First-principles data

crystal	case	method	remark	quadrupole coupling C_Q of ¹¹⁵In [MHz]	field-gradient asymmetry η
InGaZnO₄ in the amorphous state	In atom (bonded to 6 O; 3.89 Å from the defect) at interstitial H (charge -1; as a hydroxyl; nearest metals In at 2.5 Å, In at 2.5 Å, In at 2.6 Å, Zn at 2.9 Å and Ga at 3.1 Å)	r2SCAN	such values missed their lab check, which had only other elements; a learned potential made the glass; metals trap two of the electrons, and in HSE06 such forms are almost never as stable as charge +1; includes a lasting rearrangement of the glass	-153	0.76